Computed values

[r²SCAN] tetragonal Cd3Zn2Sn in P4/mmm, #123 (remark: doubtful): density of states within about 0.2 eV of the Fermi level = 0.367 states/eV per atom
[PBEsol] tetragonal La2Pd2O5 in P42/m, #84, shear strain of +3% between the [001] and [110] directions: static dielectric constant = 18.8
[PBEsol] hexagonal Hf2CrN in P63/mmc, #194 (remark: not the ground state): formation energy = -0.68 eV/atom
[HSE06] trigonal LaZn2Ge2 in P-3m1, #164: lowest optical phonon at the zone centre (negative if imaginary) = 59.58 cm⁻¹